Within r²SCAN, LaGaTiO5 (C2/c) (remark: has imaginary modes) is found to have a most imaginary phonon frequency of -27 1/cm and a highest phonon frequency ω_max of 823 1/cm.
Ca(PF6)2 (P-4m2) was studied in r2SCAN+rVV10 (remark: has imaginary modes), where its most imaginary phonon frequency equals -56 1/cm, its highest phonon frequency ω_max equals 978 1/cm and its highest LO phonon frequency at Γ equals 978 1/cm.